At the rev-vdW-DF2 level, MoCp2 adsorbed on Mo(110) shows a shortest bond from adsorbate Mo to surface Mo of 2.57 Å, a shortest bond from adsorbate C to surface Mo of 2.17 Å, a shortest bond from adsorbate H to surface Mo of 2.15 Å, a longest Mo-C bond length within the adsorbate of 2.41 Å and a longest C-C bond length within the adsorbate of 1.52 Å.
At the scalar-relativistic r²SCAN level, a neutral Te atom interacting with a neutral Tl atom in vacuum (lowest-energy state found, with respect to the isolated atoms) (remark: not checked against measurements; lacks spin-orbit coupling, which matters here) shows an interaction energy (2 Å apart) of 2.693 eV, an interaction energy (2.2 Å apart) of -0.649 eV and an interaction energy (2.4 Å apart) of -1.999 eV.
According to B3LYP-D4/C-PCM, the fifth intermediate in the aqueous cleavage of the Si-N bond of Si(NH2)2F-NHSiH3 (a cluster model of silicon nitride) by H3PO4 (6 further explicit waters, etchant at 1 mol/L, associative path; at this point: adduct) has a Si-N distance (bond to the leaving group) of 1.941 Å.
According to r²SCAN+rVV10, the reaction WCl5 → WCl4* + Cl* at a full inhibitor layer of bis(dimethylamino)dimethylsilane (bound by SiMe2(NMe2)2 → SiC4H12N* + C2H6N*; 1.3 per nm²) on bare (110) face of tungsten (lateral cell area: 1.48 nm²) has a reacting W-Cl distance at the transition state (shorter of two) of 2.93 Å, a reacting W-Cl distance at the transition state (longer of two) of 3.60 Å and a reacting W-W distance at the transition state of 2.90 Å.
According to r²SCAN on HSE06 geometries, an interstitial N atom (N_i) in InGaZnO4 (space group No. 10) (Ga and Zn ordered in rows, charge +1, spin 1, about Cs symmetry, nucleus: O with 1 Zn at 2.00 Å and 3 In at 2.14 to 2.17 Å, 2.84 Å from the atom with the most spin, mean of 2 alike) (remark: this charge is never the stable one; in a test radical the isotropic part was over 25% off the all-electron value) has an isotropic ¹⁷O hyperfine coupling a of -4.28 MHz and an axial ¹⁷O hyperfine coupling b (A∥ = a + 2b) of -2.26 MHz.
At the ωB97X-D3(BJ) level, gaseous Sn(NMe2)4⁺ (doublet, cation of: tetrakis(dimethylamido)tin (TDMASn)) shows a shortest Sn-N distance (center to ligand) of 1.969 Å, a longest Sn-N distance (center to ligand) of 2.208 Å, a smallest N-Sn-N angle of 95 degrees and a largest N-Sn-N angle of 122 degrees.
According to HSE06//r²SCAN+rVV10, initially bare m-HfO2(-111) after substitution of 6.9 O/nm² by 2 Br per O removed (lateral cell area of 1.31 nm²) (remark: a rebuilt layer, which a real surface needn't reach) has a highest occupied level of the slab (relative to vacuum) of -8.01 eV and a lowest unoccupied level of the slab (relative to vacuum) of -4.22 eV.
According to HISS, the As_2O≡Ga• defect near the interface of Al2O3 on cation-ended In0.5Ga0.5As(001) (depth 0.3 Å in In0.5Ga0.5As from interface 2, between its lower cation-terminated (001) face and Al2O3) (remark: one site in one model; one charge is only metastable; its depth differs with its charge; the same calculation in HSE06 failed its lab check on Si and SiC) has a transition level above valence band of In0.5Ga0.5As (+1/-1) of 1.29 eV and a transition level above valence band of In0.5Ga0.5As (0/-1) of 1.18 eV.
According to DFT-HSE06, a carbon dangling bond back-bonded to three silicon atoms near the interface of SiO2 on the polar basal faces of 4H-SiC (model #3) (0.8 Å into the 4H-SiC from interface 2, the C face, (000-1), of 4H-SiC against SiO2, total charge 0, reaction: C• + H2 → C-H + H) (remark: one path at one site in one model; this method missed its lab check) has a forward barrier of 0.06 eV, a reverse barrier of 0.25 eV and a reaction energy (final less initial state) of -0.19 eV.
At the DFT-HSE06 level, H substituting for Se in free-standing monolayer 1T-PtSe2 (remark: depends on the cell's size; a hybrid suits the metal reservoir poorly; not checked against measurements) shows a formation energy when neutral (from H2 gas and solid Se) of 1.95 eV.
According to r²SCAN+rVV10, CF3COOH adsorbed on Ru(0001), with a full layer of H in fcc hollows (coverage 0.99 per nm², reacted: C2H2O2F3 (with H from the surface, on Ru)) (remark: not checked against measurements; other products may be lower) has a reactive adsorption energy from the gas (negative if exothermic) of -0.58 eV.
According to HSE06-D3(BJ)//r²SCAN+rVV10 with a ωB97M-V cluster correction, the reaction AlCl3(g) → AlCl2* + Cl* (dissociative adsorption; AlCl2 goes to the Si atom and Cl to the C atom) at an atom of a step's edge and a top atom bonded to it (bare Si and bare C) on H-precovered 4H-SiC(000-1) surface with bilayer steps, bare only where the reaction needs open sites (2.62 nm² slab cell) (remark: not checked against measurements) has an adsorption energy before reaction (negative if bound) of -3.53 eV and a reaction energy (from the separated reactants to the product) of -1.16 eV.
At the DFT-HSE06 level, monoclinic (P21/c) Hf0.5Zr0.5O2 with Ti on 12.5% of the cation sites (stress-free, one quasi-random Hf14Zr14Ti4O64 cell) (remark: not checked against measurements) shows a theoretical band gap (counting any defect levels) of 4.65 eV.
According to HSE06 + Boltzmann transport with a constant mean free path, La4C5Cl2 (space group No. 12) (relaxed using the r2SCAN functional, b the shortest axis and a the longest) (remark: the same calculation in r2SCAN missed its lab check) has an ordinary weak-field Hall coefficient at 295 K (negative if electron-like) (averaged over directions) of -4.71 ×10⁻¹⁰ m³/C.
According to rev-vdW-DF2, the elementary step cyclo[CH2CH2CH2CHCH]* → cyclo[CH2CH2CHCHCH]* + H* over Si-terminated MoSi2(112) (tetragonal phase) has a C-H distance in the transition state (breaking bond) of 1.45 Å, a magnitude of the transition state's imaginary frequency (rigid slab) of 828 cm-1, a net Bader charge on the adsorbate in the transition state of -0.82 e and a zero-point correction to the forward barrier of -0.19 eV.
At the ωB97M-V//PBE0-D3(BJ) level, the gas-phase reaction Zr(N(CH3)2)3Cp → ZrH(N(CH3)2)2Cp + CH3NCH2 (remark: not checked against measurements) shows a reaction enthalpy at 298 K of 176.2 kJ/mol.
According to HSE06-D3(BJ)//r²SCAN+rVV10, the etch step (*N)2(*NH)SiF + CHF3(g) → (*N)2SiF2 + *NH(CHF2) (CHF3 breaking the Si-N back bond (to *NH)) on β-Si3N4(0001) with 6.0 NH2 and 6.0 NH per nm² (1.50 nm² cell) (remark: r2SCAN+rVV10 missed its lab check on barriers) has an activation barrier (from the adsorbed state) of 4.83 eV, a transition-state energy (relative to the separated reactants) of 4.51 eV, a reverse barrier of 1.52 eV and an overall barrier (largest rise from any state to a later one) of 4.83 eV.
According to DFT-HSE06, a P–B defect pair (PSi–BSi) in α-quartz SiO2 (space group No. 154) (charge +1, spin 1/2, about C1 symmetry, nucleus: P with 4 O at 1.51 to 1.54 Å, part of the defect, 3.87 Å from the atom with the most spin) (remark: the isotropic part lacks core polarization) has an isotropic ³¹P hyperfine coupling a of -2.82 MHz and an axial ³¹P hyperfine coupling b (A∥ = a + 2b) of 0.38 MHz.
According to DFT-r2SCAN, non-polar orthorhombic (Pbcn) HfO2 with Sc on 3.12% of the cation sites and F on 1.56% of the anion sites (stress-free, one quasi-random Hf31ScO63F cell) (remark: not checked against measurements) has an energy relative to the polar Pca21 phase of 25.0 meV per formula unit.
According to ωB97X-D3(BJ), gaseous SiEt(NMe2)2⁺ (singlet, cation of: bis(dimethylamido)(ethyl)silicon) has a Hirshfeld charge on the Si atom of 0.61 e, a Hirshfeld charge on the ethyl ligand of 0.10 e and a Hirshfeld charge on each dimethylamido ligand of 0.14 e.
At the TASK on r²SCAN+rVV10 geometries level, the short-circuited Ir/BaTiO3/Ir heterostructure (tetragonal P4mm film, all layers (001)-oriented) (16 cation planes thick, ending in TiO2 below and BaO above, fcc Ir strained to fit the film, abrupt single-domain model, at the bottom electrode) (remark: the same calculation in r2SCAN+rVV10 missed its lab check; carriers spilled into the film in r2SCAN+rVV10, so barriers and fields reflect a pinned band edge, not the interface; includes any change in the interface's bonding) shows a change in the electron barrier on polarization switching (pointing away from the electrode minus toward it) of 0.80 eV.
At the HSE06 on r²SCAN+rVV10 geometries level, rutile-structured TiO2 ((110) film clamped to the lattice of RhO2, space group Cmm2) (remark: not checked against measurements) shows a theoretical band gap of 3.54 eV.
According to HSE06-D3(BJ)//r²SCAN+rVV10, the reaction In(CH3)3(g) → In(CH3)2* + CH3* (dissociative adsorption; In(CH3)2 goes to the As atom and CH3 to the Ga atom) at two top atoms that surface each other across a trough (bare Ga and bare As) on clean (110) surface of GaAs (1.35 nm² slab cell) (remark: not checked against measurements) has a reaction energy (from the separated reactants to the product) of -1.65 eV.
At the CCSD(T)//ωB97X-D3(BJ) level, the gas-phase dissociation SiCp → Si + Cp (remark: not checked against measurements) shows a bond dissociation energy at 0 K of 3.00 eV.